DFT results

Crystal, measured, Functional, Remark, Valence-band edge of the film above that of the substrate [eV], Conduction-band edge of the film above that of the substrate [eV]
orthorhombic FeP₂ (101) on top of trigonal La₂O₂S (01-11), -, r2SCAN+rVV10 with HSE06 band edges, -, 1.49, -0.979
"F-43m BeTe(110) on Fm-3m NaCl(110), fit 4", -, r2SCAN+rVV10 with HSE06 band edges, -, 4.45, 0.147
cubic IrP₃ (100) on top of kesterite-type Cu₂ZnSnS₄ (001), -, r2SCAN+rVV10 with HSE06 band edges, -, 1.03, 0.393
cubic BP (110) on top of monoclinic LuNbO₄ (110), -, r2SCAN+rVV10 with HSE06 band edges, -, 2.43, -0.820
tetragonal PrSF (001) on top of cubic BaSnO₃ (100), -, r2SCAN+rVV10 with HSE06 band edges, 4f levels left out, 0.692, 0.184
rhombohedral CaPdF₆ (01-12) on top of cubic Cu₃TaSe₄ (110), -, r2SCAN+rVV10 with HSE06 band edges, -, -3.11, -1.07
P42/nmc HfO2(001) on Fd-3m C(100), "the interface of C with HfO2: valence band offset = 2.6 eV (C's edge is the higher, 120 C ALD film on H-terminated diamond), conduction band offset = 2.7 eV (in size, 120 C ALD film on H-terminated diamond)", r2SCAN+rVV10 with HSE06 band edges, -, -3.77, -2.77
orthorhombic LiB₃O₅ (210) on top of hexagonal ZnO (11-20), -, r2SCAN+rVV10 with HSE06 band edges, -, -1.67, 4.23
P-43m Cu3VSe4(110) on Fd-3m La2Hf2O7(110), -, r2SCAN+rVV10 with HSE06 band edges, -, 2.41, -1.80
hexagonal Na₃Sb (10-10) on top of cubic BeS (110), -, r2SCAN+rVV10 with HSE06 band edges, -, 2.74, -0.446
Fm-3m SrO(100) on P63/mmc Li3P(0001), -, r2SCAN+rVV10 with HSE06 band edges, -, -2.19, 1.30
Fd-3m Ge(110) on R-3m B(11-20), -, r2SCAN+rVV10 with HSE06 band edges, -, -0.0467, -1.43